Q: What does r²SCAN+rVV10 give for the reaction Sn* + 4 F* + 3 Al(CH3)3(g) → Sn vacancy + SnF(CH3)3(g) + 3 AlF(CH3)2(g) at a top Sn atom (originally bonded to 6 F) on SnF4 (001) surface (1.65 nm^2 surface supercell) (remark: this method missed its lab check on which materials etch)?
A: The energy of the overall reaction per atom removed is 0.20 eV.

Task: estimate the rev-vdW-DF2//r²SCAN+rVV10 result for the reaction Hf* + 4 Cl* + 2 NH3(g) → Hf vacancy + HfCl4(NH3)2(g) at a top Hf atom (originally bonded to 4 O and 3 Cl) on HfO2(-111) (monoclinic, chlorinated surface, 9.2 Cl/nm²) (1.31 nm^2 surface supercell) (remark: not checked against measurements; includes the strain of a crowded layer; may include a rearrangement of the surface).
Answer: energy of the overall reaction per atom removed -1.02 eV

Task: estimate the ωB97M-V//r²SCAN+rVV10 result for the etch reaction LaF3(s) + Hacnac(g) → LaF2(acnac)(g) + HF(g) (acnac = 4-iminopent-2-en-2-olate) of LaF3 (bulk) in P-3c1 (remark: only r2SCAN+rVV10 has a lab check's verdict).
Answer: energy of the overall reaction per atom removed 4.64 eV

Q: What does RPBE//r²SCAN+rVV10 give for the reaction Al* + 3 F* + 2 C2H6(g) → Al vacancy + AlF(C2H5)2(g) + 2 HF(g) at a top Al atom (originally bonded to 5 F) on amorphous-state AlF3 (1.39 nm^2 surface supercell) (remark: r2SCAN+rVV10 missed its lab check on which materials etch; one site of one small amorphous model)?
A: The energy of the overall reaction per atom removed is 6.22 eV.

Q: What does r²SCAN+rVV10 give for the etch reaction MgO(s) + 2 HCl(g) + PMe3(g) → MgCl2(PMe3)(g) + H2O(g) of MgO (bulk) in Fm-3m?
A: The energy of the overall reaction per atom removed is 0.32 eV.

Task: estimate the HSE06-D3(BJ)//r²SCAN+rVV10 result for the reaction Zr* + 4 F* + TMEDA(g) → Zr vacancy + ZrF4(TMEDA)(g) (TMEDA = tetramethylethylenediamine) at a top Zr atom (originally bonded to already come out onto the surface, 6.4 Å from its site, and has 6 F) on fluorinated m-ZrO2(-111) with 18.0 F/nm² (rebuilt surface structure, A_cell = 1.33 nm²) (remark: not checked against measurements; the surface has many rebuilt forms, and lower ones may exist; the surface is metastable, as it has a lower form).
Answer: energy of the overall reaction per atom removed 0.63 eV

Q: What does rev-vdW-DF2//r²SCAN+rVV10 give for the etch reaction ScF3(s) + 2 HI(g) → ScFI2(g) + 2 HF(g) of ScF3 (bulk) in Pm-3m (remark: only r2SCAN+rVV10 has a lab check's verdict)?
A: The energy of the overall reaction per atom removed is 3.80 eV.

Q: What does r²SCAN+rVV10 give for the reaction Cu* + 2 Cl* + 2 CH4(g) → Cu vacancy + Cu(CH3)2(g) + 2 HCl(g) at a top Cu atom (originally bonded to 4 Cl) on CuCl2(001) (1.67 nm² cell) (remark: this method missed its lab check on which materials etch; a lower magnetic state may exist)?
A: The energy of the overall reaction per atom removed is 6.70 eV.

Q: What does RPBE//r²SCAN+rVV10 give for the etch reaction ZrF4(s) + NH3(g) → ZrF3(NH2)(g) + HF(g) of ZrF4 (bulk) in C2/c (remark: only r2SCAN+rVV10 has a lab check's verdict)?
A: The energy of the overall reaction per atom removed is 1.63 eV.

Task: estimate the ωB97M-V//r²SCAN+rVV10 result for the reaction Zn* + 2 F* + Hacac(g) → ZnF(acac)(g) + HF(g) at the added Zn atom (originally bonded to 5 F) on ZnF2(110) with one added ZnF2 unit (1.65 nm^2 surface supercell) (remark: r2SCAN+rVV10 missed its lab check on which materials etch).
Answer: energy of the overall reaction per atom removed 1.82 eV

Task: estimate the rev-vdW-DF2//r²SCAN+rVV10 result for the reaction Y* + 3 F* + 3 CH3OH(g) → Y vacancy + Y(OCH3)3(g) + 3 HF(g) at a top Y atom (originally bonded to 8 F) on YF3 (010) surface (1.66 nm^2 surface supercell) (remark: r2SCAN+rVV10 missed its lab check on which materials etch).
Answer: energy of the overall reaction per atom removed 7.29 eV

Q: What does r²SCAN+rVV10 give for the etch reaction ZnO(s) + 2 HCl(g) + DME(g) → ZnCl2(DME)(g) + H2O(g) (DME = 1,2-dimethoxyethane) of ZnO (bulk) in P63mc?
A: The energy of the overall reaction per atom removed is -1.08 eV.

Q: What does HSE06-D3(BJ)//r²SCAN+rVV10 give for the reaction Al* + 3 F* + 2 H(Me2amd)(g) → Al vacancy + AlF(Me2amd)2(g) + 2 HF(g) (Me2amd = N,N'-dimethylacetamidinate) at a top Al atom (originally bonded to 4 F and 2 O) on amorphous-state AlOF (rebuilt surface structure, A_cell = 1.39 nm²) (remark: r2SCAN+rVV10 missed its lab check on which materials etch; one site of one small amorphous model)?
A: The energy of the overall reaction per atom removed is 5.34 eV.

Task: estimate the RPBE//r²SCAN+rVV10 result for the reaction Mn* + 2 Hacac(g) → Mn vacancy holding 2 H + Mn(acac)2(g) at a top Mn atom (originally bonded to 5 O) on bare MnO(100) (1.35 nm² cell) (remark: r2SCAN+rVV10 missed its lab check on which materials etch).
Answer: energy of the overall reaction per atom removed -0.44 eV

Q: What does HSE06-D3(BJ)//r²SCAN+rVV10 give for the reaction Ga* + 3 Htfac(g) → Ga vacancy holding 3 H + Ga(tfac)3(g) (tfac = trifluoroacetylacetonate) at a top Ga atom (originally bonded to 3 O) on clean β-Ga2O3(010) surface (1.37 nm^2 surface supercell) (remark: r2SCAN+rVV10 missed its lab check on which materials etch; the surface is metastable, as it has a lower form)?
A: The energy of the overall reaction per atom removed is -3.91 eV.

Q: What does r²SCAN+rVV10 give for the etch reaction NiCl2(s) + dmpe(g) → NiCl2(dmpe)(g) (dmpe = 1,2-bis(dimethylphosphino)ethane) of bulk NiCl2 in R-3m (remark: another spin state is close in energy)?
A: The energy of the overall reaction per atom removed is -0.53 eV.